{"compound": "anti-CdI2-type Ti2O", "space_group": "P-3m1", "method": "PET-OMAD-S (machine-learned potential)", "C44 [GPa]": 105.3, "ν_VRH": 0.260, "longitudinal sound velocity vl (polycrystalline) [km s⁻¹]": 7.796, "polycrystalline transverse sound velocity [km s⁻¹]": 4.441, "Debye characteristic temperature from elastic data [K]": 644.1}
{"compound": "D019 WIr3", "space_group": "P63/mmc", "method": "r2SCAN meta-GGA", "electronic density of states near the Fermi level (within about 0.4 eV) [states/eV per atom]": 0.537}
{"compound": "Ta2TiVN4", "space_group": "P4mm", "method": "r2SCAN+rVV10", "calculated electronic band gap [eV]": 0.0}
{"compound": "cobalt monoboride", "space_group": "Pnma", "system": "+3% [001]/[010] shear strain", "method": "HISS", "remark": "without LO-TO splitting", "top zone-centre optical mode [1/cm]": 751}